Calculated properties

| Compound | Symmetry | Theory | Result |
|---|---|---|---|
| SnAl2ZnAs4 | I-42m | HSE06 | formation energy -0.43 eV atom⁻¹ |
| Ba3Sr(O2)4 | R-3 | r2SCAN+rVV10 | magnetization M 0.00 Bohr magnetons per atom |